First-principles data

compound; system; functional; remark; result
bare TiN(100) slab; "bis(cyclopentadienyl)nickel adsorbed on a full inhibitor layer of aniline (bound by aniline → C6H6N* + ½ H2; 4.5 per nm²), A = 1.78 nm² per cell"; transition-state theory on r²SCAN+rVV10; "not checked against measurements; its electronic state is in doubt; with estimated vibrations"; "Arrhenius activation energy E_a,des for desorption of the intact molecule, T = 250 °C 0.38 eV; log10 of the desorption prefactor of the molecularly adsorbed species in s⁻¹ at 250 °C 16.7; 150 °C rate constant for desorption as the intact molecule, as log10(k/s⁻¹) 12.1; 250 °C rate constant for desorption as the intact molecule, as log10(k/s⁻¹) 13.0"
clean C54-TiSi2(001); "reaction C6H6N* + H2O → aniline + OH* at a full inhibitor layer of aniline (bound by aniline → C6H6N* + H*; 4.5 per nm²), 1.57 nm² surface unit cell, gas-phase pressure of 10 Pa"; transition-state theory on rev-vdW-DF2//r²SCAN+rVV10; "r2SCAN+rVV10 missed its lab check on layers' densities and losses; the slab has a lower form"; "−k_B d ln k_des/d(1/T) of the gaseous product at 250 °C 1.37 eV; 250 °C desorption rate constant of the gaseous product, as log10(k/s⁻¹) 5.1"
model native oxide of W: a-WO3, 4.1 OH nm⁻²; reaction O-H* + Si(nPr)(OMe)3 → O-Si(nPr)(OMe)2* + MeOH (Si(nPr)(OMe)3 = trimethoxy(propyl)silane), A = 1.46 nm² per cell; optB88-vdW//r²SCAN+rVV10; "r2SCAN+rVV10 missed its lab check on barriers; a higher saddle may lie on the way; an approximate top, which may be no true saddle; one patch of a glass that a learned potential made"; "activation barrier relative to the adsorbed state 0.78 eV; E_TS relative to the separated reactants -0.64 eV"
amorphous TiO2 with 4.1 OH per nm², carrying the product of O-H* + Ru(chd)(CO)3 → O-Ru(CO)3(chd·H)*; reaction Ru(CO)3(chd·H)* + H2 → RuH(CO)3* + chd·H2, 1.46 nm² surface unit cell, gas-phase pressure of 10 Pa; transition-state theory on rev-vdW-DF2//r²SCAN+rVV10; "not checked against measurements; one patch of a glass that a learned potential made"; "Arrhenius activation energy of the reaction from the adsorbed state at 250 °C 1.12 eV; log10 of the rate constant from the adsorbed state in s⁻¹ at 250 °C 1.4; log10 of the back-reaction rate constant in s⁻¹ at 250 °C 6.3; −k_B d ln k_des/d(1/T) of the gaseous product at 250 °C 0.57 eV; 250 °C desorption rate constant of the gaseous product, as log10(k/s⁻¹) 11.3; base-10 logarithm of the reactive sticking coefficient, 250 °C -12.5"
amorphous HfO2 with 6.7 OH/nm²; reaction O-H* + acetone → O-(acetone·H)*, A = 1.19 nm² per cell; optB88-vdW//r²SCAN+rVV10; "not checked against measurements; includes a surface proton's move; one patch of a glass that a learned potential made"; reaction energy from the separated reactants to the adsorbed products -0.47 eV
bare Ru(0001); "reaction Co(CO)3(NO) → Co(CO)3(NO)* (between the inhibitors) at a full inhibitor layer of (dimethylamino)trimethylsilane (bound by SiMe3(NMe2) → SiC5H14N* + ½ H2; 1.9 per nm²), 1.57 nm² cell, gas at 10 Pa"; transition-state theory on optB88-vdW//r²SCAN+rVV10; "not checked against measurements; from a constrained structure, not a true saddle; the inhibitors move aside, over an unknown barrier; the top may be a constrained point on the way into the layer; with estimated vibrations"; log10 of the rate constant from the adsorbed state in s⁻¹ at 250 °C 5.2
(110) face of molybdenum with a half monolayer of atomic oxygen adsorbed in threefold hollow positions (2×1 periodicity); "HfCl4 adsorbed on a full inhibitor layer of aniline (bound by aniline → C6H6N* + ½ H2; 3.9 per nm²), A = 1.82 nm² per cell"; r²SCAN+rVV10; not checked against measurements; molecular adsorption energy, E(surface + molecule) − E(surface) − E(molecule) -0.60 eV
model Ru native oxide: disordered RuO2 overlayer on Ru(0001), 3.8 OH per nm²; reaction O-H* + Mo(NtBu)2(NMe2)2 → O-Mo(NtBu)(NHtBu)(NMe2)2* (Mo(NtBu)2(NMe2)2 = bis(tert-butylimido)bis(dimethylamido)molybdenum), A = 1.57 nm² per cell; RPBE//r²SCAN+rVV10; "r2SCAN+rVV10 missed its lab check on barriers; a structure isn't fully relaxed; includes a change of the surface's moments; its electronic state is in doubt; one patch of a glass that a learned potential made"; activation barrier relative to the adsorbed state 0.53 eV
bare W(110); "bis(ethylbenzene)molybdenum adsorbed on a full inhibitor layer of butanethiol (bound by BuSH → C4H9S* + ½ H2; 6.1 per nm²), 1.48 nm² cell"; r²SCAN+rVV10; -; "shortest hydrogen–carbon distance, from the molecule to an inhibitor 2.63 angstrom; vertical position of the precursor's Mo atom relative to the topmost non-hydrogen atom of the unperturbed layer, positive above 4.0 angstrom; sum of the Bader net atomic charges over the adsorbed molecule 0.01 e"
amorphous Si3N4 surface with 4.3 NH2 nm⁻² and 4.3 NH nm⁻²; "tricarbonyl(trimethylenemethane)ruthenium adsorbed on a full inhibitor layer of octylphosphonic acid (bound by OctPO3H2 + NH2* → PC8H18O3* + NH3; 4.3 per nm²), less one molecule per cell,, 1.16 nm² surface unit cell, gas-phase pressure of 10 Pa"; transition-state theory on ωB97M-V//r²SCAN+rVV10; "not checked against measurements; energies may be too low, as the slab itself rearranged; one patch of a glass that a learned potential made; the reference layer relaxed to a lower form; the slab has a lower form; with estimated vibrations"; log10 of the equilibrium fractional coverage by the intact molecule at 250 °C, ignoring reactions -6.9
a-Al2O3 with 7.2 F/nm²; "tricarbonyl(trimethylenemethane)ruthenium adsorbed on a full inhibitor layer of aniline (bound by aniline → aniline*; 0.9 per nm²), A = 1.11 nm² per cell"; r²SCAN+rVV10; "not checked against measurements; one patch of a glass that a learned potential made; the slab has a lower form"; molecular adsorption energy, E(surface + molecule) − E(surface) − E(molecule) -0.74 eV
wurtzite CoO(0001) with 5.7 bridging OH per nm² (a model of cobalt's native oxide); reaction MoO2Br2 → MoO2Br* + Br* (with one of the surface's O pulled off it and onto the Mo in the product's settled form), 1.40 nm² cell; rev-vdW-DF2//r²SCAN+rVV10; "r2SCAN+rVV10 missed its lab check on barriers; a lower path may exist; an unconfirmed saddle; this method nearly closes the oxide's gap"; E_TS relative to the separated reactants -1.79 eV
clean (111) surface of platinum; "reaction [C4H9S]* + MoCl5 → Cl* + [C4H9S]MoCl4 at a full inhibitor layer of butanethiol (bound by BuSH → C4H9S* + ½ H2; 5.4 per nm²), 1.67 nm² surface unit cell, gas-phase pressure of 10 Pa"; transition-state theory on optB88-vdW//r²SCAN+rVV10; "not checked against measurements; a lower path may exist; each molecule is taken to wait as the bound ion; from a constrained structure, not a true saddle; the top may be a constrained point on the way into the layer; with estimated vibrations"; base-10 logarithm of the reactive sticking coefficient, 400 °C -13.9
Mo native oxide, modeled as a-MoO3 with 4.1 OH/nm²; "reaction O-H* + Ru(EtCp)2 → O-Ru(EtCp)* + EtCpH (Ru(EtCp)2 = bis(ethylcyclopentadienyl)ruthenium) at a full inhibitor layer of ethanol (bound by EtOH + OH* → C2H5O* + H2O; 3.4 per nm²), less one molecule per cell,, 1.46 nm² surface unit cell, gas-phase pressure of 10 Pa"; transition-state theory on r²SCAN+rVV10; "not checked against measurements; from a constrained structure, not a true saddle; one patch of a glass that a learned potential made; the adsorbed precursor is ionized, so this holds only at about one per cell; with estimated vibrations"; "base-10 logarithm of the Arrhenius A factor for reaction from the adsorbed precursor state in s⁻¹ at 250 °C 13.2; log10 of the rate constant from the adsorbed state in s⁻¹ at 250 °C -3.3"
bare NiAl(110) slab; butanethiol adsorbed, A = 0.92 nm² per cell; r²SCAN+rVV10; not checked against measurements; molecular adsorption energy, E(surface + molecule) − E(surface) − E(molecule) -0.97 eV
amorphous SiO2 with 4.1 OH per nm²; "dicobalt hexacarbonyl tert-butylacetylene adsorbed on a full inhibitor layer of (dimethylamino)trimethylsilane (bound by SiMe3(NMe2) + H* → SiC3H9* + C2H7N; 2.8 per nm²), less one molecule per cell,, 1.45 nm² cell"; rev-vdW-DF2//r²SCAN+rVV10; "not checked against measurements; one patch of a glass that a learned potential made; the slab has a lower form"; molecular adsorption energy, E(surface + molecule) − E(surface) − E(molecule) -0.79 eV
clean (111) surface of copper; "tricarbonyl(trimethylenemethane)ruthenium adsorbed on a full inhibitor layer of butanoic acid (bound by nPrCOOH → C4H7O2* + ½ H2; 6.1 per nm²), less one molecule per cell,, A = 1.48 nm² per cell"; transition-state theory on optB88-vdW//r²SCAN+rVV10; "not checked against measurements; with estimated vibrations"; 150 °C rate constant for desorption as the intact molecule, as log10(k/s⁻¹) 12.4
bare Co(0001); trichloro(cyclopentadienyl)hafnium adsorbed, 0.84 nm² cell; r²SCAN+rVV10; -; molecular adsorption energy, E(surface + molecule) − E(surface) − E(molecule) -2.18 eV
clean CoSi2(111) terminated by a Si-Co-Si trilayer; "reaction Ru(tmm)(CO)3 → Ru(tmm)(CO)2* + CO* (with further changes of bonds; Ru(tmm)(CO)3 = tricarbonyl(trimethylenemethane)ruthenium), A = 1.10 nm² per cell"; optB88-vdW//r²SCAN+rVV10; "not checked against measurements; other bonds change too"; reaction energy from the separated reactants to the adsorbed products -2.37 eV
Cu2O(100) with 5.6 bridging OH per nm² (a model of copper's native oxide), carrying the product of Ru(C6H6)(chd) → C12H13Ru* + H* (by C-H scission, and then H2O leaves to the gas, taking the surface's OH with it); reaction Ru(chd)(C6H5)* + H2 → Ru(C6H5)(H2)* + chd (with the co-reactant's H-H bond parted), 1.43 nm² surface unit cell, gas-phase pressure of 10 Pa; transition-state theory on r²SCAN+rVV10; "not checked against measurements; a higher saddle may lie on the way; a lower path may exist; an unconfirmed saddle; the precursor's own reaction is doubtful; the saddle may be that of another motion; with estimated vibrations"; "Arrhenius activation energy of the reaction from the adsorbed state at 250 °C 1.19 eV; base-10 logarithm of the Arrhenius A factor for reaction from the adsorbed precursor state in s⁻¹ at 250 °C 12.2; log10 of the rate constant from the adsorbed state in s⁻¹ at 250 °C 0.7; log10 of the back-reaction rate constant in s⁻¹ at 250 °C 6.5; base-10 logarithm of the reactive sticking coefficient, 250 °C -12.4"
Si(100)-(2×1), with one NH2 and one H on each dimer, and every NH2 on the same side of the row; Mo(CO)6 adsorbed, 1.18 nm² cell; r²SCAN+rVV10; not checked against measurements; molecular adsorption energy, E(surface + molecule) − E(surface) − E(molecule) -0.49 eV
bare TiC(100) versus methylated amorphous SiO2 (a model of SiOCH), with 2.8 Si-CH3 and 1.4 OH per nm²; initial uptake of bis(ethylcyclopentadienyl)ruthenium with no inhibitor, partial pressure of the precursor: 10 Pa; transition-state theory on rev-vdW-DF2//r²SCAN+rVV10 (no better than guessing on published processes); "this method missed its lab check on sticking probabilities; first steps on ideal surfaces, not a film's selectivity; one patch of a glass that a learned potential made; the limits are for a further step that takes 1 s or no time; the slab may have a lower form; this approach missed its lab check on selectivity; uptake on SiOCH may be too high"; "lower-bound log₁₀ uptake-rate ratio, TiC(100)/SiOCH, at 150 °C 5.3; lower-bound log₁₀ uptake-rate ratio, TiC(100)/SiOCH, at 250 °C 5.6; lower-bound log₁₀ uptake-rate ratio, TiC(100)/SiOCH, at 350 °C 4.0; upper estimate of the log10 relative uptake rate, TiC (100) versus SiOCH, at 150 °C 15.4; upper estimate of the log10 relative uptake rate, TiC (100) versus SiOCH, at 250 °C 11.4; upper estimate of the log10 relative uptake rate, TiC (100) versus SiOCH, at 350 °C 8.9"
amorphous Ta2O5 with 4.7 OH per nm², carrying the product of O-H* + Ru(EtCp)(dmpd) → O-Ru(EtCp)* + Hdmpd; H2 adsorbed, 1.27 nm² cell, gas at 10 Pa; transition-state theory on rev-vdW-DF2//r²SCAN+rVV10; "not checked against measurements; a bond of the adsorbed molecule is much longer than in the gas; one patch of a glass that a learned potential made; the precursor's own reaction is doubtful; the slab has a lower form"; log10 of the equilibrium fractional coverage by the intact molecule at 250 °C, ignoring reactions -7.5
amorphous InGaZnO4 with 6.9 OH/nm²; "reaction O-H* + Ru(tmm)(CO)3 → O-Ru(CO)3(tmm·H)* (Ru(tmm)(CO)3 = tricarbonyl(trimethylenemethane)ruthenium) at a full inhibitor layer of aniline (bound by aniline + OH* → C6H6N* + H2O; 4.3 per nm²), 1.16 nm² surface unit cell, gas-phase pressure of 10 Pa"; transition-state theory on rev-vdW-DF2//r²SCAN+rVV10; "not checked against measurements; from a constrained structure, not a true saddle; one patch of a glass that a learned potential made; the slab has a lower form; with estimated vibrations"; "Arrhenius activation energy of the reaction from the adsorbed state at 250 °C 3.64 eV; log10 of the rate constant from the adsorbed state in s⁻¹ at 250 °C -22.2; base-10 logarithm of the reactive sticking coefficient, 250 °C -36.5"